Simulation summary

Calculations on a Ga atom (neighbours O at 1.86, 1.90, 1.95 and 1.99 Å; H at 1.72 Å; nearest metal Ga at 3.00 Å; 1.72 Å from the defect) at an O vacancy holding two H (charge +2; as one H on metal and a hydroxyl; the missing O was bonded to 2 In and 2 Ga; nearest metals Ga at 1.8 Å, In at 2.0 Å, Ga at 2.4 Å, In at 2.6 Å and In at 3.7 Å) in amorphous InGaZnO4 quenched at 270 K/ps with LAK on r2SCAN geometries (remark: such values missed their lab check; a learned potential made the glass) yield a quadrupole coupling C_Q of ⁷¹Ga of 15.3 MHz and a field-gradient asymmetry η of 0.59.